DFT (r2SCAN) predicts that Ni5S7O (Cm) (remark: doubtful: the cell and its end members may not have kept one structure) has an energy of mixing from Ni5O8 and Ni5S8 in the C2/m structure of 53.62 meV/atom.